PBEsol run on Si: the Si(001) surface with 1 B and 2 Ga added, structure cbd3f9 finished: energy referenced to the starting point = -0.23 eV